DFT results

crystal; case; method; dNN(Fe–B) [Å]; d(Fe–B) for the 2nd–4th nearest B atoms [Å]; Fe–N distance to the 3 nearest N neighbors [Å]; Fe–N distance (4th to 6th nearest N atoms) [Å]
c-BN; Fe_i center, charge +2; DFT-r2SCAN; 1.82; 1.83; 1.89; 1.93